[HSE06] Ti6AlGaC2 (Fm-3m) (remark: doubtful: it includes the strain energy of another functional's geometry): alloy formation enthalpy from the Pm-3m parent compounds Ti3AlC and Ti3GaC = 0.309 meV per atom